rev-vdW-DF2 predicts that atomic H on IrSi(011) (axes b < a < c, Si-terminated) already carrying 12.7 H per square nanometre (periodic surface cell of 1.57 square nanometres) has a d_min(H–Ir), adsorbate H to surface Ir of 1.60 Å. rev-vdW-DF2 gives Ir(C2H4)2Cp adsorbed on Ir(211) (remark: an adsorbate's ring lies on the surface, and has nearly left its metal; some starts fell apart, so it may be short-lived) a d_min(H–Ir), adsorbate H to surface Ir of 1.96 Å.